Crystal	Symmetry	Theory	Shear modulus [GPa]	Young's modulus [GPa]
defect chalcopyrite HgIn$_{2}$Te$_{4}$	I-4	r2SCAN+rVV10	15	38
K$_{2}$HgGeS$_{4}$	I-42m	r²SCAN	14	35
AlGeTe	R-3m	r2SCAN+rVV10	21	52
Cd4Se3S	Pmn21	r²SCAN	15	42